DFT results

formula; space group; system; theory; remark; result
Au4Ca2GaZn3; C222; Ni at the Au position (Ni_Au) (site 3 of 3), substitution level 1/12; r2SCAN; -; "unit-cell edge length a 6.330 Å; b-axis lattice constant 6.245 Å; lattice constant c 10.05 Å; average distance from the dopant site to its 5 nearest neighbors 2.345 Å; lattice volume change on a per-atom basis -0.668 %"
AlB4Mg; P6/mmm; (11-20) face, slab thickness = 4.5 Å; r2SCAN; -; surface energy per unit area 2.65 J/m2
MgIn2AlSn2; Ibam; -; r2SCAN; -; volume 25.1 A^3/atom
ZrFe3B2; P6/mmm; -; MACE-MPA-0 (machine-learned potential); -; bulk elastic modulus 236 GPa
Rb2SbScTe4; P2/m; -; r2SCAN; doubtful; harmonic mean of the directional hole effective masses 0.567 m_0
B6La2Y; R-3m; -; PBEsol; -; "D_calc 6.159 g/cm3; average nearest-neighbor distance ⟨dNN⟩ 2.134 Å; unit-cell edge length a 5.703 Å; lattice constant c 12.39 Å; average nearest-neighbor distance around Y (CN = 12) 2.791 Å; average nearest-neighbor distance around La (CN = 12) 2.816 Å"
AlCu11; P-62m; -; EAM (force field); -; volume 11.7 A^3/atom
CaN2Sn; I-42d; neutral native Ca interstitial (Ca_i), vs. pure elements, 32 atoms/cell; LDA; doubtful: it includes the strain energy of another functional's geometry; energy of formation 1.74 eV
AlTaTiW; F-43m; -; r2SCAN+SOC; -; Fermi velocity averaged over the Fermi surface 1.715 10⁵ m/s
Cu5Mg; F-43m; Zn at the Mg position (Zn_Mg), substitution level 1/4; PBEsol; -; substitution energy 0.69 eV
CGe4Sn3; P3m1; (11-20) face, slab thickness = 6.1 Å; r2SCAN; -; WF 4.40 eV
Mo3Ta4; R3m; (11-20) face, slab thickness = 9.1 Å; PBEsol; -; computed band gap 0.00 eV